DFT results

formula  symmetry  system  theory  result
NbV2  P63/mmc  -  HSE06  energy of formation -0.10 eV/atom
LaBa3O4  P-1  chlorine substituting for oxygen (Cl_O) (next to 4 Ba and 2 La), 1/16 substitution  HSE06  density of states within about 0.4 eV of the Fermi level 0.238 states/eV per atom